When the (010) surface of ZrTiGe2O8 (space group Cmm2) (9.8 Å film) is calculated with DFT (PBEsol), the VBM depth below vacuum is 7.12 eV.